DFT results

Crystal, Case, Theory, Remark, Δz of TiCl3 at 30.45 fs [Å], Δz of TiCl3 at 66.94 fs [Å], Δz of TiCl3 at 131.5 fs [Å], Δz of TiCl3 at 235.36 fs [Å], Δz of TiCl3 at 330.79 fs [Å]
"initially bare TiN(100), then modified (added Cl: 16.8 per nm²)", "recoil ejection of TiCl3 from the surface, kick along the outward normal to the group TiCl3 as a whole, which has 3 Ti-Cl bonds to the surface and whose Ti lies 1.69 Å below the highest atom, 0.71 nm² cell at 0 K, one trajectory after a recoil of 2.662 eV", r2SCAN molecular dynamics, "may be off, as the trajectory didn't conserve energy well", 0.530, 1.01, 1.51, 2.01, 2.50